According to r²SCAN, a Zn_Al center in Al2 La1 Pd4 Y1 (P-6m2, No. 187) (1 out of 8) has a substitutional energy of 0.59 eV.

At the GGA-PBEsol level, Ag5Al7 (Pm) shows a D(E) averaged from about 0.4 eV below to about 0.4 eV above E_F of 0.290 states/eV per atom.

At the BEEF-vdW level, Au2 Cu3 In1 Sn6 (Cm, No. 8) shows a D(E) averaged from about 0.4 eV below to about 0.4 eV above E_F of 0.362 states/eV per atom.

At the GGA-PBEsol level, the (11-20) facet of C1 Ge3 Si4 (P3m1, No. 156) (3.7 Å slab) shows a conduction band minimum below the vacuum level of 4.42 eV.

According to mBEEF, an Os_Ru center in Ru1 Sn2 (I4/mcm, No. 140) (1 out of 8) (remark: doubtful: it includes the strain energy of another functional's geometry) has a substitutional energy of 0.95 eV.

At the GGA-PBEsol level, a neutral H interstitial in Cd3S2Se (Immm) (30-atom cell) shows a D(E) averaged from about 0.4 eV below to about 0.4 eV above E_F of 0.066 states/eV per atom.

According to DFT-LDA, a Cd_Zr center (6-fold site) in Zr3AlC2 MAX phase (1 out of 18) (remark: doubtful: it includes the strain energy of another functional's geometry) has a substitutional energy of 6.20 eV.

At the r²SCAN level, Au1 Cu3 Pd2 (P4/mmm, No. 123) shows a D(E) averaged from about 0.2 eV below to about 0.2 eV above E_F of 0.259 states/eV per atom.

According to GGA-PBEsol, the (100) facet of La1 Ni1 O4 Sr1 (I4mm, No. 107) (3.8 Å slab) (remark: doubtful) has a spin polarization near E_F of 6.14 %.

According to GGA-PBEsol, a V_Sr⁰ center (site 2 of 2) in O9 Sr3 Ta1 Ti2 (P-3m1, No. 164) (30 atoms/cell) has a D(E) averaged from about 0.4 eV below to about 0.4 eV above E_F of 0.000 states/eV per atom.

At the EAM (force field) level, the (110) facet of Cu4 Ni1 (I4/m, No. 87) (4.0 Å slab) shows a surface energy of 2.47 J m⁻².

According to sX-LDA, As8 Cd1 Hg1 Zn2 (C222, No. 21) (remark: doubtful) has a calculated bandgap energy of 0.48 eV.

According to HSE12, the (311) facet of fluorite-type PtIn2 (9.6 Å slab) has a D(E) averaged from about 0.2 eV below to about 0.2 eV above E_F of 0.426 states/eV per atom.

At the r²SCAN+rVV10 level, a V_Rb⁰ center in Br6 Na1 Rb2 Rh1 (P-3m1, No. 164) (30 atoms/cell) shows a total magnetization of the cell of 1 Bohr magnetons and a maximum spin magnetic moment on a single atom of 0.206 Bohr magnetons.

At the r²SCAN+rVV10 level, an In_Co center in Al1 Co1 Mn2 (F-43m, No. 216) (1 out of 8) (remark: doubtful) shows a substitutional energy of 1.30 eV.

At the GGA-PBEsol level, the (10-10) facet of C14 HfFe2 (4.2 Å slab) shows a D(E) averaged from about 0.2 eV below to about 0.2 eV above E_F of 1.419 states/eV per atom, a spin polarization near E_F of -37.21 % and a maximum spin magnetic moment on a single atom of 2.230 Bohr magnetons.